DFT results

When Mg3Zn2S5 in Immm (uniaxial strain ∥ [010]: -3%) is calculated with GGA-PBEsol, the average volume per atom is 16.5 Å³ per atom. We ran r²SCAN on hcp Co in P63/mmc (remark: doubtful: the result may have an error that comes from the set-up or the analysis) and found that its lowest zone-centre optic mode frequency (negative when imaginary) is -261.4 cm^-1. We ran DFT-LDA on LiRh in P-6m2 (-2% (0001) biaxial strain) and found that its Fermi velocity averaged over the Fermi surface is 4.874 10⁵ m/s, its strain energy is 15.49 meV/atom and its mean in-plane stress (negative in compression) is -10.50 GPa. We ran GGA-PBE on Cu3Sb2P4 in P-43m and found that its computed band gap is 0.00 eV. We ran PET-OMat-S (machine-learned potential) on Fe4PbSi3 in R3 and found that its ΔEf is 0.00 eV atom⁻¹. When Sc4InN5 in I4/m (+1% biaxial strain in the (001) plane) is calculated with r²SCAN, the strain energy is 2.642 meV/atom and the mean in-plane stress (negative in compression) is 3.855 GPa. We ran HSE on Rb3LiO2 in Pn-3m and found that its computed band gap is 2.31 eV. When Ba3SnS5 in I4/mcm (+3% (001) biaxial strain) is calculated with PET-OMAD-S+D3(BJ) (machine-learned potential), the average volume per atom is 27.1 Å³ per atom. We ran GGA-PBE on Sc4AlGaN6 in C2 (remark: doubtful) and found that its average electron effective mass is 0.36 m₀. When HgGa2As2 in Cmmm is calculated with DFT-LDA, the density is 8.271 g/cc, the nearest-neighbor distance averaged over all atoms is 2.646 Å, the cell parameter a is 3.764 Å, the b lattice parameter is 19.16 Å, the length of lattice vector c is 2.728 Å and the mean Hg-site bond distance (CN = 6) is 2.756 Å. When ScInN2 in P4/mmm is calculated with DFT-LDA, the Voigt–Reuss–Hill shear modulus is 126.7 GPa, the Young's modulus (Voigt–Reuss–Hill average) is 314.5 GPa, the stiffness matrix element C11 is 400.1 GPa, the stiffness matrix element C12 is 92.15 GPa and the stiffness matrix element C13 is 130.0 GPa. We ran SevenNet-0 (machine-learned potential) on BaCaTi2O6 in Imm2 (uniaxial strain ∥ [100]: -3%) and found that its strain energy is 7.143 meV/atom and its σ_uniaxial (tensile > 0) is -6.148 GPa. When Ge2CO2 in I-4m2 (+1% biaxial strain in the (001) plane) is calculated with PBE+D3 (remark: without LO-TO splitting), the highest phonon wavenumber at q = 0 (without LO–TO splitting) is 750 cm^-1. When Au2HgSiTe4 in I-42m is calculated with DFT-LDA (remark: without LO-TO splitting), the highest phonon wavenumber at q = 0 (without LO–TO splitting) is 337 cm^-1. When GaBP2 in R3m is calculated with DFT-LDA, the hole eff. mass (directional harmonic avg.) is 0.256 m₀. We ran GGA-PBEsol on Ni4AgCuSn2 in Pm (strained +4.5% in shear between [001] and [010]) and found that its density of states within about 0.2 eV of the Fermi energy is 0.604 states/eV per atom, its strain energy is 4.215 meV/atom and its stress in shear is 2.155 GPa. When R8 Ge in R-3 is calculated with GGA-PBEsol, the density of states within about 0.2 eV of the Fermi energy is 0.130 states/eV per atom and the energy with respect to the hexagonal diamond structure is 93.90 meV/atom. When AlIn2GaO6 in P-6m2 is calculated with GGA-PBE (remark: without LO-TO splitting), the highest phonon wavenumber at q = 0 (without LO–TO splitting) is 693 cm^-1. When Hg2PCl in P3m1 (on the lattice of Cd2PCl) is calculated with GGA-PBE, the density of states within about 0.2 eV of the Fermi energy is 0.152 states/eV per atom. When 21R-SiC is calculated with r²SCAN, the energy relative to the P63mc phase is -0.72 meV/atom. When Mg4Se3Te in Cm is calculated with MACE-MPA-0+D3(BJ) (machine-learned potential), the average volume per atom is 27.7 Å³ per atom. We ran HSE06@PBE on GeAs2CSe5 in P3m1 (remark: doubtful: the step to a band edge, which was taken from another method's bands, may not hold here) and found that its computed Eg^dir is 0.356 eV. When HfSnSe2Te2 in P3m1 is calculated with rVV10, the density of states within about 0.2 eV of the Fermi energy is 0.285 states/eV per atom. When PtNi4Si5 in P4/mmm is calculated with MACE-MPA-0 (machine-learned potential), the ΔEf is -0.26 eV atom⁻¹.